| Compound | Symmetry | System | Method | Fermi-contact part of the iron hyperfine field (HFF) [T] |
|---|---|---|---|---|
| orthorhombic AlFeSc | Amm2 | element: Fe | r²SCAN, contact part | 10.5 |